{"formula": "benzotriazole adsorbed on TiN(111), with a full layer of O in the places of the next N", "case": "coverage 1.08 per nm², intact", "xc": "r2SCAN+rVV10", "remark": "an idealized termination; a bond of the surface opens", "min. d(N–Ti), adsorbate N to surface Ti [Å]": 2.15, "largest change in N-N bond length on adsorption [Å]": 0.044}